Q: What does HISS give for ZrTi₂InB (space group P4/mmm) (remark: without LO-TO splitting)?
A: The highest Γ-point phonon frequency is 700 cm⁻¹.

Task: estimate the HSEsol result for YScSb (space group P4/nmm) (remark: without LO-TO splitting).
Answer: highest Γ-point phonon frequency 267 cm⁻¹

Q: What does SevenNet-l3i5 (machine-learned potential) give for epsilon-Cu₃Sn (space group Pmmn) (+1.6% (001) biaxial strain, out-of-plane dimension fixed) (remark: without LO-TO splitting)?
A: The highest Γ-point phonon frequency is 192 cm⁻¹.

Q: What does BEEF-vdW give for La₂InCu (space group Fm3̄m) (remark: without LO-TO splitting)?
A: The highest Γ-point phonon frequency is 113 cm⁻¹.

Q: What does EAM (force field) give for NiAu₄Ag (space group P4/mmm) ([100], [001] shear strain component = +3%) (remark: without LO-TO splitting)?
A: The highest Γ-point phonon frequency is 194 cm⁻¹.

Q: What does DFT-r2SCAN give for Ga₇As₆Bi (space group I4̄m2) (remark: without LO-TO splitting)?
A: The highest Γ-point phonon frequency is 275 cm⁻¹.

Q: What does DFT-r2SCAN give for tetragonal TiIr (remark: without LO-TO splitting)?
A: The highest Γ-point phonon frequency is 202 cm⁻¹.

Task: estimate the DFT-r2SCAN result for Mg₃GeO (space group Pm3̄m) (remark: without LO-TO splitting).
Answer: highest Γ-point phonon frequency 430 cm⁻¹

Q: What does DFT-r2SCAN give for BaMg₂N₂ (space group P3̄m1) (at a pressure of 9 GPa) (remark: without LO-TO splitting)?
A: The highest Γ-point phonon frequency is 539 cm⁻¹.

Task: estimate the DFT (LDA) result for 1T-SnSe₂ (space group P3̄m1) (+1.5% [112̄0] uniaxial strain) (remark: without LO-TO splitting).
Answer: highest Γ-point phonon frequency 241 cm⁻¹

Q: What does HSEsol give for FrPtH2 (space group Cmcm) (remark: without LO-TO splitting)?
A: The highest Γ-point phonon frequency is 1654 cm⁻¹.

Task: estimate the DFT-r2SCAN result for VInO₂ (space group R3̄m) (remark: doubtful: the cells may be in different spin or electronic states, so their differences needn't come from the stated change; without LO-TO splitting).
Answer: highest Γ-point phonon frequency 502 cm⁻¹

Task: estimate the DFT-PBEsol result for LiGa3As2Te2 (space group P-4m2) (remark: without LO-TO splitting).
Answer: highest Γ-point phonon frequency 372 cm⁻¹

Task: estimate the DFT-PBEsol result for Hf₂TiZrN₄ (space group P2/m) (remark: without LO-TO splitting).
Answer: highest Γ-point phonon frequency 585 cm⁻¹

Task: estimate the DFT (LDA) result for orthorhombic CrB ([001], [010] shear strain component = +2.25%) (remark: without LO-TO splitting).
Answer: highest Γ-point phonon frequency 853 cm⁻¹

Q: What does DFT-HSE06 give for TiNbMoAl (space group P4mm) (remark: without LO-TO splitting)?
A: The highest Γ-point phonon frequency is 318 cm⁻¹.

Q: What does DFT-PBEsol give for Mg₂Sc₆C (space group Fm3̄m) (remark: without LO-TO splitting)?
A: The highest Γ-point phonon frequency is 459 cm⁻¹.

Q: What does PET-OMAD-S (machine-learned potential) give for ω-Nb (space group P6/mmm) (+1.5% uniaxial strain along [1-100]) (remark: without LO-TO splitting)?
A: The highest Γ-point phonon frequency is 173 cm⁻¹.

Q: What does DFT-r2SCAN give for SrAgO2 (space group P4/mmm) (remark: without LO-TO splitting)?
A: The highest Γ-point phonon frequency is 560 cm⁻¹.

Q: What does PET-MAD-S 1.6 (machine-learned potential) give for Pb₂Zn₄S₅Se (space group R3m) (fixed Hg₂Zn₄S₅Se cell) (remark: without LO-TO splitting)?
A: The highest Γ-point phonon frequency is 382 cm⁻¹.

Task: estimate the PET-OMAD-S (machine-learned potential) result for In₆P₃AsSb₂ (space group P3m1) (remark: without LO-TO splitting).
Answer: highest Γ-point phonon frequency 311 cm⁻¹

Q: What does PET-MAD-S 1.6 (machine-learned potential) give for FrK₂F₃ (space group P3̄m1) (+1.2% [0001] uniaxial strain) (remark: without LO-TO splitting)?
A: The highest Γ-point phonon frequency is 251 cm⁻¹.

Task: estimate the SevenNet-0 (machine-learned potential) result for Cr₃Si (space group Fm3̄m) (+1.6% [001] uniaxial strain) (remark: without LO-TO splitting).
Answer: highest Γ-point phonon frequency 320 cm⁻¹

Task: estimate the SevenNet-0 (machine-learned potential) result for ReNi₂ (space group Cmcm) (remark: without LO-TO splitting).
Answer: highest Γ-point phonon frequency 233 cm⁻¹

Q: What does DFT-r2SCAN give for AlB₂N₃ (space group I4̄m2) (remark: without LO-TO splitting)?
A: The highest Γ-point phonon frequency is 1128 cm⁻¹.

Task: estimate the PET-OMat-S (machine-learned potential) result for Ga4SnSb2Te (space group I-42m) (at 8 GPa) (remark: without LO-TO splitting).
Answer: highest Γ-point phonon frequency 264 cm⁻¹

Task: estimate the DFT (LDA) result for CsTl₂I₃ (space group P3̄m1) (fixed CsK₂I₃ cell) (remark: without LO-TO splitting).
Answer: highest Γ-point phonon frequency 92 cm⁻¹

Task: estimate the DFT-r2SCAN result for WRuAl₂ (space group Cmcm) (remark: without LO-TO splitting).
Answer: highest Γ-point phonon frequency 388 cm⁻¹

Q: What does DFT-PBEsol give for ordered ZrIn₀.₅Al₀.₅ (space group P4/mmm) (-1% (100) biaxial strain) (remark: without LO-TO splitting)?
A: The highest Γ-point phonon frequency is 315 cm⁻¹.

Q: What does DFT-HSE06 give for W (space group P6/mmm) (remark: without LO-TO splitting)?
A: The highest Γ-point phonon frequency is 168 cm⁻¹.

Task: estimate the BEEF-vdW result for K2ZnCl4 (space group I4/mmm) (remark: without LO-TO splitting).
Answer: highest Γ-point phonon frequency 208 cm⁻¹

Task: estimate the DFT-HSE06 result for YPdIn (space group P6̄2m) (remark: without LO-TO splitting).
Answer: highest Γ-point phonon frequency 175 cm⁻¹